compound & system & method & remark & result \\
\hline
clean NiAl(110) with adsorbed TiCl$_{4}$ & molecular adsorbate, areal density 1.08 nm⁻² & r2SCAN+rVV10 & - & shortest bond from adsorbate Cl to surface Al 2.44 Å; shortest bond from adsorbate Ti to surface Ni 2.24 Å; largest adsorption-induced change in Ti-Cl bond length 0.206 Å \\
SiMeCl3 adsorbed on bare α-Al2O3(0001) & molecular adsorbate, areal density 0.73 nm⁻² & r2SCAN+rVV10 & at best metastable, as a reacted form is lower in r2SCAN+rVV10 & shortest bond from adsorbate Cl to surface Al 2.42 Å; largest adsorption-induced change in Si-Cl bond length 0.077 Å; largest adsorption-induced change in Si-C bond length -0.017 Å; largest adsorption-induced change in C-H bond length 0.004 Å \\
clean AlN(10$\bar{1}$0) with adsorbed ZrCl$_{4}$ & molecular adsorbate, areal density 1.08 nm⁻² & r2SCAN+rVV10 & - & shortest bond from adsorbate Cl to surface Al 2.28 Å; shortest bond from adsorbate Zr to surface N 2.09 Å; largest adsorption-induced change in Zr-Cl bond length 0.365 Å \\